* SrWS4 in I41/a: MACE-MPA-0 (machine-learned potential) (remark: without LO-TO splitting) maximum zone-center phonon frequency (no LO-TO splitting) 449 cm^-1
* Ti3WO8 in Immm: SevenNet-l3i5 (machine-learned potential) lowest zone-center optical phonon frequency (negative if imaginary) -185.0 cm^-1
* AlZr3CN in #164: WC (remark: doubtful: it includes the strain energy of another functional's geometry) formation energy -1.13 eV/atom
* Bi4Sb2S3 in #164, +1.5% (0001) biaxial strain: rVV10 (remark: without LO-TO splitting) maximum zone-center phonon frequency (no LO-TO splitting) 199 cm^-1